When PrRhIn5 (P4/mmm) is calculated with DFT (r2SCAN), the electrons per atom (filled shells, Pr 5d) is 2.6, the band centre from the Fermi level (filled shells, Pr 5d) is -2.39 eV, the electrons per atom (filled shells, Rh 4d) is 8.5, the band centre from the Fermi level (filled shells, Rh 4d) is -2.52 eV, the electrons per atom (filled shells, In 5s) is 1.1 and the band centre from the Fermi level (filled shells, In 5s) is -5.79 eV.

When InTaTe<sub>2</sub>O<sub>8</sub> (Pca2<sub>1</sub>) is calculated with DFT (r2SCAN), the formation energy is -1.85 eV per atom.

When Fe<sub>2</sub>EuSi<sub>2</sub> (I4/mmm) is calculated with DFT (r2SCAN), the largest spin moment within a sphere is 6.65 μB.

When GdNaK<sub>2</sub>F<sub>6</sub> (Fm-3m) is calculated with hybrid DFT (HSE06), the theoretical band gap is 8.05 eV.

We ran DFT (r2SCAN) on LaYPd2 (Amm2) and found that its formation energy is -0.87 eV per atom.

When Ca<sub>5</sub>C<sub>4</sub>S (Cm) is calculated with DFT (r2SCAN), the magnetic moment is 0.04 μB per atom.

We ran DFT (r2SCAN) on ordered W<sub>0.5</sub>Mo<sub>0.5</sub>Si<sub>2</sub> (P4/mmm) and found that its mean Bader basin volume (W) is 15.2 Å³, its mean Bader basin volume (Mo) is 14.4 Å³ and its mean Bader basin volume (Si) is 12.7 Å³.

When FeTiTaO6 (P42nm) is calculated with r2SCAN+U, the electron density of states mass is 12 m_e, the effective density of conduction states at 300 K is 1.1e+21 per cm³, the distance to the next conduction band of its spin is 0.00 eV, the hole mass is 2.0 m_e, the hole density of states mass is 2.0 m_e and the effective density of valence states at 300 K is 7.1e+19 per cm³.

When Cs<sub>2</sub>SeS<sub>4</sub> (C2/m) is calculated with r2SCAN+rVV10, the formation energy is -0.74 eV per atom.

When C<sub>22</sub>H<sub>18</sub>CuN<sub>2</sub>O<sub>18</sub>Yb<sub>2</sub> (P-1) is calculated with r2SCAN+rVV10, the formation energy is -0.83 eV per atom.

We ran r2SCAN+rVV10 on PrHSe<sub>2</sub>O<sub>6</sub> (Pca2<sub>1</sub>) (remark: 4f levels left out) and found that its energy above hull is 0.0 meV/atom and its density is 4.77 g/cm³.

When Ni<sub>2</sub>CaO<sub>4</sub> (C2/c) is calculated with r2SCAN+U, the nearest neighbours (Ni–O) is 1.84 Å and the nearest neighbours (Ca–O) is 2.19 Å.

We ran DFT (r2SCAN) on InAgCa (P-62m) and found that its permittivity at 633 nm (ε1) is -14 and its permittivity at 633 nm (ε2) is 15.

We ran DFT (r2SCAN) on Ga<sub>2</sub>AgMgBa (Imm2) and found that its shear modulus is 25.6 GPa, its Young's modulus is 65.3 GPa, its Poisson ratio is 0.27, its density is 5.63 g/cm³, its hydrostatic bulk modulus is 47.8 GPa and its universal anisotropy index is 0.50.

We ran r2SCAN+rVV10 on SnTl<sub>2</sub>SeS (P2<sub>1</sub>/m) and found that its mean Bader basin volume (Tl) is 32.4 Å³, its mean Bader basin volume (Sn) is 23.4 Å³, its mean Bader basin volume (Se) is 34.0 Å³ and its mean Bader basin volume (S) is 27.3 Å³.

We ran DFT (r2SCAN) on Sn<sub>4</sub>FeMg (I4/mcm) and found that its largest spin moment within a sphere is 2.48 μB.

When the 193Ir Mössbauer spectrum of LuIrH3 (Cmcm) is calculated with DFT (r2SCAN), the isomer shift against Ir metal (Ir) is 0.32 mm/s.

We ran DFT (r2SCAN) on NpCaS<sub>3</sub> (Pnma) and found that its volume is 22.9 Å³ per atom.

We ran DFT (r2SCAN) on InRhNiTi (F-43m) and found that its interband ε2 (0.5 eV) is 133, its interband ε2 (0.75 eV) is 50, its interband ε2 (1 eV) is 24, its interband ε2 (1.25 eV) is 14, its interband ε2 (1.5 eV) is 25 and its interband ε2 (2 eV) is 19.

We ran DFT (r2SCAN) on BiCo<sub>2</sub>Y<sub>5</sub> (I4/mcm) and found that its mean Bader charge (Y) is 1.27 e, its mean Bader charge (Co) is -2.15 e and its mean Bader charge (Bi) is -2.05 e.

When Rh<sub>2</sub>CoMgC (P4/mmm) is calculated with DFT (r2SCAN), the reflectance (450 nm) is 53 %, the reflectance (550 nm) is 55 %, the reflectance (633 nm) is 62 % and the reflectance (650 nm) is 63 %.

We ran r2SCAN+U+rVV10 on KCo2Cl6 (C2/c) and found that its nearest neighbours (Co–Cl) is 2.19 Å and its nearest neighbours (K–Cl) is 3.11 Å.

When TcH2Br6 (C2/c) is calculated with r2SCAN+rVV10, the nearest neighbours (H–Br) is 1.45 Å and the nearest neighbours (Tc–Br) is 2.41 Å.

When Ta2Nb (P-3m1) is calculated with DFT (r2SCAN), the absorption of a small sphere in water (400 to 700 nm) is 17 μm²/μm³ and the absorption of a small sphere in water (700 to 1350 nm) is 3.7 μm²/μm³.